Simulation summary

Au2Ga2Pt3 (R-3m) was studied in r2SCAN, where its nearest-neighbour bond length d(Pt–Ga) equals 2.50 Å and its nearest-neighbour bond length d(Pt–Au) equals 2.81 Å.

Within r2SCAN, Cs2CuF4 (Cmce) is found to have a nearest-neighbour bond length d(Cu–F) of 1.91 Å and a nearest-neighbour bond length d(Cs–F) of 3.01 Å.

BCCe (P212121) was studied in r2SCAN, where its nearest-neighbour bond length d(B–C) equals 1.47 Å and its nearest-neighbour bond length d(Ce–C) equals 2.48 Å.

Within r2SCAN, YPt2ZnGa (I-4m2) is found to have a nearest-neighbour bond length d(Pt–Ga) of 2.57 Å, a nearest-neighbour bond length d(Pt–Zn) of 2.57 Å and a nearest-neighbour bond length d(Y–Pt) of 3.06 Å.

FO2ScSn (P4mm) was studied in r2SCAN, where its nearest-neighbour bond length d(Sc–F) equals 1.96 Å, its nearest-neighbour bond length d(Sc–O) equals 2.07 Å and its nearest-neighbour bond length d(Sn–O) equals 2.30 Å.

Within r²SCAN+U, CuMg14MnO16 (P4/mmm) is found to have a nearest-neighbour bond length d(Mg–O) of 2.06 Å, a nearest-neighbour bond length d(Cu–O) of 2.09 Å and a nearest-neighbour bond length d(Mn–O) of 2.09 Å.

Au2CuSr8 (C2/m) was studied in r2SCAN, where its nearest-neighbour bond length d(Sr–Cu) equals 3.01 Å and its nearest-neighbour bond length d(Sr–Au) equals 3.16 Å.

Within r2SCAN, ordered Pt3Ga0.5Al0.5 (P4/mmm) is found to have a nearest-neighbour bond length d(Pt–Al) of 2.74 Å, a shortest Pt–Pt distance of 2.74 Å and a nearest-neighbour bond length d(Pt–Ga) of 2.76 Å.